DFT results

According to r²SCAN+rVV10, Rb2YBrF4 (space group P4/mmm) has a magnetization M of 0.00 μB per atom.